First-principles data

crystal  symmetry  theory  lowest optical phonon at the zone centre (negative if imaginary) [cm⁻¹]
Ba₂HfO₄  #139  r2SCAN  86.25
LaNiSb  #216  PET-OMat-S (machine-learned potential)  117.4